HISS run on β-Ga2O3, vacancy–zirconium complex (V_{O}–Zr_{Ga}), Ga site with 6 O neighbours at a mean 2.00 Å and O site with 3 Ga neighbours at a mean 1.87 Å, magnetic moment 1 μ_B at q = +2 and 0 μ_B at q = +1, metastable configuration at q = +2 (remark: one charge is never the lowest (negative U); the pair isn't bound at some charges) finished: mass-weighted lattice relaxation ΔQ between the +2 and +1 charge states = 3.93 amu^½ Å, maximum ionic displacement between the +2 and +1 charge states = 0.29 Å
HSE06+D3(BJ) run on S_O near the a-HfO2/monolayer MoS2 interface, z = 1.4 Å into a-HfO2 (z = 0 at interface 2), bonding neighbors: 3 Hf (remark: one site in one model; includes a wider rearrangement of the stack; this method missed its lab check; includes rebonding) finished: 1D configuration coordinate offset ΔQ, charge states +2/0 = 18.8 amu^½ Å
HISS run on InGaZnO4 (P2/m), Li on Zn's site next to Sn on In's site, with its cations ordered, on the In site with 6 O neighbours at a mean 2.19 Å, net spin 1 μB at charge +1 and 0 μB at charge 0, in a metastable form at charge +1 (remark: the pair isn't bound at some charges) finished: mass-weighted lattice relaxation ΔQ between the +1 and 0 charge states = 3.01 amu^½ Å, maximum ionic displacement between the +1 and 0 charge states = 0.16 Å
HSE06 hybrid DFT run on interstitial Ga near the interface of a-SiO2 on a-InGaZnO4 (interface model 2), distance to interface 2 = 2.3 Å, in a-SiO2, CN(O) = 4 at q = +3, CN(O) = 1 at q = +1 (remark: one site in one model; a metastable level; its depth differs with its charge; this method missed its lab check; includes rebonding) finished: 1D configuration coordinate offset ΔQ, charge states +2/+1 = 22.7 amu^½ Å
DD-r²SCAN run on wurtzite GaN (P63mc), Cd on Ga's site next to a vacancy of Ga, net spin 0 μB at charge 0 and 1 μB at charge -1, in a metastable form at charge -1 (remark: the same atoms are lower as another defect) finished: mass-weighted lattice relaxation ΔQ between the 0 and -1 charge states = 2.94 amu^½ Å, maximum ionic displacement between the 0 and -1 charge states = 0.20 Å
HSE06 hybrid DFT run on alpha-quartz SiO2, tin–aluminum complex (Sn_{Si}–Al_{Si}), spin magnetic moments of 0 and 1 μB in charge states -1 and -2, respectively (remark: the same atoms are lower as another defect; the pair isn't bound at some charges) finished: mass-weighted lattice relaxation ΔQ between the -1 and -2 charge states = 5.58 amu^½ Å, maximum ionic displacement between the -1 and -2 charge states = 0.47 Å
DD-r²SCAN run on 2H-MoS2 (#194), titanium replacing molybdenum, spin magnetic moments of 1 and 0 μB in charge states -1 and -2, respectively (remark: an unsure charge correction) finished: mass-weighted lattice relaxation ΔQ between the -1 and -2 charge states = 0.41 amu^½ Å, maximum ionic displacement between the -1 and -2 charge states = 0.02 Å
HSE06 hybrid DFT run on O vacancy near the interface of amorphous Al2O3 on cubic bixbyite In2O3(001), z = 3.0 Å into a-Al2O3 (z = 0 at interface 1), bonding neighbors: 3 Al (remark: one site in one model; one charge is only metastable; not converged with the cell's size; a lower structure may be missing; this method missed its lab check; includes rebonding) finished: 1D configuration coordinate offset ΔQ, charge states +2/0 = 19.2 amu^½ Å
HSE06 hybrid DFT run on O-vacancy defect near the interface of an amorphous HfO2 film on amorphous Al2O3, z = 5.0 Å into a-Al2O3 (z = 0 at interface 1), bonding neighbors: 3 Al (remark: one site in one model; includes a wider rearrangement of the stack; a lower state of another sort isn't counted; not converged with the cell's size; an unsure charge correction; a lower structure may be missing; this method missed its lab check; includes rebonding) finished: 1D configuration coordinate offset ΔQ, charge states +2/0 = 28.2 amu^½ Å
r2SCAN meta-GGA run on C (#227), hydrogen–vacancy complex (H_{i}–V_{C}), spin magnetic moments of 0 and 1 μB in charge states +1 and 0, respectively (remark: may be a broken-symmetry spin state) finished: mass-weighted lattice relaxation ΔQ between the +1 and 0 charge states = 0.33 amu^½ Å, maximum ionic displacement between the +1 and 0 charge states = 0.05 Å
HSE06 hybrid DFT run on H_i close to the Ge(001)–HfO2 boundary, 0.5 Å into the Ge from interface 2, the lower (001) face of Ge against HfO2, bonded to 1 O at charge +1, bonded to 1 O at charge -1 (remark: one site in one model; one charge is only metastable; the H stays a proton, with its electrons on the stack's own atoms; its depth differs with its charge; this method missed its lab check; includes rebonding) finished: 1D configuration coordinate offset ΔQ, charge states +1/-1 = 13.6 amu^½ Å
HISS run on Si, antimony–arsenic complex (Sb_{Si}–As_{Si}), spin magnetic moments of 1 and 0 μB in charge states +1 and 0, respectively (remark: it has rearranged away from the named sites; the pair isn't bound at some charges) finished: mass-weighted lattice relaxation ΔQ between the +1 and 0 charge states = 8.64 amu^½ Å, maximum ionic displacement between the +1 and 0 charge states = 0.89 Å
DD-r²SCAN run on 4H-SiC (P63mc), P on Si's site next to a vacancy of C, on the quasi-cubic site of C and the quasi-cubic site of Si, net spin 1 μB at charge +2 and 0 μB at charge +1, in a metastable form at charge +1 finished: mass-weighted lattice relaxation ΔQ between the +2 and +1 charge states = 1.20 amu^½ Å, maximum ionic displacement between the +2 and +1 charge states = 0.11 Å
r2SCAN meta-GGA run on monoclinic ZrO2, nitrogen replacing oxygen, O site, CN = 3 (Zr), d_avg = 2.09 Å, M = 1 μB (q = +2), 0 μB (q = +1), metastable at q = +2 (remark: one charge is never the lowest (negative U)) finished: mass-weighted lattice relaxation ΔQ between the +2 and +1 charge states = 2.03 amu^½ Å, maximum ionic displacement between the +2 and +1 charge states = 0.17 Å
HSE06 hybrid DFT run on AlN, vacancy–magnesium complex (V_{Al}–Mg_{Al}), spin magnetic moments of 2 and 3 μB in charge states 0 and -1, respectively (remark: the spin is unsure; may be a broken-symmetry spin state) finished: mass-weighted lattice relaxation ΔQ between the 0 and -1 charge states = 0.93 amu^½ Å, maximum ionic displacement between the 0 and -1 charge states = 0.09 Å
HSE06 hybrid DFT run on rutile TiO2 (P42/mnm), Re on Ti's site, net spin 0 μB at charge +3 and 1 μB at charge +2 (remark: depends on the cell's size) finished: mass-weighted lattice relaxation ΔQ between the +3 and +2 charge states = 1.76 amu^½ Å, maximum ionic displacement between the +3 and +2 charge states = 0.11 Å
DD-r²SCAN run on monoclinic HfO2 (P21/c), vacancy of Hf next to a vacancy of O, on the O site with 3 Hf neighbours at a mean 2.08 Å, net spin 2 μB at charge +2 and 1 μB at charge +1 finished: mass-weighted lattice relaxation ΔQ between the +2 and +1 charge states = 3.17 amu^½ Å, maximum ionic displacement between the +2 and +1 charge states = 0.20 Å
r2SCAN meta-GGA run on α-quartz GeO2, boron replacing germanium, total magnetization (μB): 2 for q = +1, 1 for q = 0, metastable minimum for q = +1 (remark: the same atoms are lower as another defect; one charge would lose its carrier to a band; depends on the cell's size) finished: mass-weighted lattice relaxation ΔQ between the +1 and 0 charge states = 1.12 amu^½ Å, maximum ionic displacement between the +1 and 0 charge states = 0.06 Å
HSE06 hybrid DFT run on interstitial O near the interface of amorphous HfO2 on amorphous In3GaZn2O8, 5.1 Å into the amorphous HfO2 from interface 1, bonded to 3 Hf + 1 O at charge +2, bonded to 3 Hf at charge -2 (remark: one site in one model; a metastable level; includes a wider rearrangement of the stack; the defect moves or rebonds away from this site; this method missed its lab check) finished: 1D configuration coordinate offset ΔQ, charge states -1/-2 = 5.7 amu^½ Å
HSE06 hybrid DFT run on α-Al2O3, vanadium replacing aluminum, spin magnetic moments of 1 and 2 μB in charge states +1 and 0, respectively finished: mass-weighted lattice relaxation ΔQ between the +1 and 0 charge states = 1.10 amu^½ Å, maximum ionic displacement between the +1 and 0 charge states = 0.14 Å
HSE06 hybrid DFT run on GaAs, tungsten replacing gallium, spin magnetic moments of 2 and 1 μB in charge states +1 and 0, respectively (remark: the spin is unsure) finished: mass-weighted lattice relaxation ΔQ between the +1 and 0 charge states = 1.09 amu^½ Å, maximum ionic displacement between the +1 and 0 charge states = 0.04 Å
DD-r²SCAN run on bixbyite In2O3 (Ia-3), interstitial N, net spin 1 μB at charge +4 and 0 μB at charge +3, in a metastable form at charge +3 (remark: the same atoms are lower as another defect) finished: mass-weighted lattice relaxation ΔQ between the +4 and +3 charge states = 3.23 amu^½ Å, maximum ionic displacement between the +4 and +3 charge states = 0.27 Å
HSE06 hybrid DFT run on cubic Y2O3 (#206), yttrium-site vacancy, Y site, CN = 6 (O), d_avg = 2.28 Å, M = 0 μB (q = -1), 1 μB (q = -2), metastable at q = -2 (remark: one charge is never the lowest (negative U)) finished: mass-weighted lattice relaxation ΔQ between the -1 and -2 charge states = 6.60 amu^½ Å, maximum ionic displacement between the -1 and -2 charge states = 1.00 Å
HSE06 hybrid DFT run on an N vacancy near the interface of Si2N2O on Si(001), 0.4 Å into the amorphous Si2N2O from interface 1, at a site bonded to 3 Si (remark: one site in one model; one charge is only metastable; this method missed its lab check; includes rebonding) finished: 1D configuration coordinate offset ΔQ, charge states +1/-1 = 11.6 amu^½ Å